Cu2BeSnS4 (#121), Li at the Be position, in the growth regime where the defect forms most readily
functional: r²SCAN with HSE06 band edges
remark: further charges may be stable
E_form (EF at midgap): 0.28 eV

Ba3GaS4Br(011) slab (#62), Br-terminated, with Ba beneath, from the bulk band edges
functional: r²SCAN+rVV10
E_vac − E_VBM: 4.61 eV

Ba4PtTi2O10 (#64), Ti-on-Pt antisite, in the growth regime where the defect forms most readily
functional: r²SCAN with HSE06 band edges
formation energy E_f of the defect with charge 0 for a Fermi level at the top of the valence band: 0.21 eV
formation energy E_f of the defect with charge -1 for a Fermi level at the top of the valence band: 4.05 eV
formation energy E_f of the defect with charge -2 for a Fermi level at the top of the valence band: 8.10 eV

La2Al3Ge4(010) slab (#64), Ge-terminated, with Al beneath
functional: r²SCAN
work function Φ: 5.08 eV